First-principles data

At the DFT-HSE06 level, AlIn$_{2}$Sc$_{3}$ (P4/mmm, tetragonal) shows a density of states within about 0.2 eV of the Fermi level of 0.533 states/eV per atom.
According to DFT (LDA), C$_{3}$Ti$_{4}$ (R3m, rhombohedral) (same cell size and shape as Mo$_{4}$C$_{3}$) has a density of states within about 0.2 eV of the Fermi level of 0.451 states/eV per atom.